Simulation summary

Formula	Space group	Theory	Result
La7Pb3O2	Cmmm	r²SCAN	theoretical density 8.22 g/cm3; energy relative to the most stable decomposition products 66 meV per atom; cohesive energy (E_coh) 4.94 eV per atom; D(E_F) 0.72 per eV per atom
Fe4AlSi3	P4/mmm	r²SCAN	average volume per atom 10.4 Å3/atom
AgHg2GaS4	I-42m	vdW-DF-cx	average volume per atom 23.4 Å3/atom
Chevrel-phase NdMo6Se8	-	r²SCAN+rVV10	formation enthalpy -0.86 eV per atom
SbTe2	P-3m1	r²SCAN+D4, with independent particles	k_film(365 nm) 4.09; thin-film refractive index (n) at λ = 365 nm 2.23
(100) ordered Mg0.75Cd0.25Se surface	Pmn2_1	r²SCAN+rVV10	surface formation energy 0.56 J/m²
Sr2P2S6	P2_1/c	GIPAW in r²SCAN-L, on the structure from r²SCAN	NMR chemical shift of phosphorus-31 124 ppm; largest ³¹P magnetic shielding span (σ_33 − σ_11) 33 ppm
AgMgGaTe3	Cm	Boltzmann equation in r²SCAN+rVV10	wave-like tunneling fraction of the lattice thermal conductivity at room temperature from the Boltzmann transport equation with r2SCAN 3.11 %; max-to-min anisotropy ratio of the phonon thermal conductivity at room temperature from r²SCAN BTE calculations 1.50; lattice thermal conductivity along the least conductive direction at room temperature (BTE, r2SCAN) 1.68 W/mK; average phonon broadening relative to mode frequency at room temperature from the BTE with the r2SCAN functional 2.65 %; average lattice thermal conductivity at room temperature (r2SCAN+rVV10) 1.98 W/mK